## ordered Ba0.5Ca0.5Mg2Bi2 (Cmmm)
PBEsol+D3 results
remark: doubtful: it includes the strain energy of another functional's geometry
energy of mixing from BaMg2Bi2 and CaMg2Bi2 in the I4/mmm structure: 5.348 meV/atom